Simulation summary

transition-state theory on r²SCAN+rVV10 gives a single Ar atom on freestanding graphene with one C monovacancy (remark: not checked against measurements; rough, by a factor of ten or more; no tunnelling) a log10 of the rate of crossing the barrier through the sheet in s⁻¹ (per opening, from the gas at 1 bar, 25 °C) of -147.8, a log10 of the prefactor for crossing the barrier through the sheet in s⁻¹ (per opening, from the gas at 1 bar, 25 °C) of 5.5, a log10 of the rate of crossing the barrier through the sheet in s⁻¹ (per opening, from the gas at 1 bar, 400 °C) of -62.2 and a log10 of the prefactor for crossing the barrier through the sheet in s⁻¹ (per opening, from the gas at 1 bar, 400 °C) of 5.7.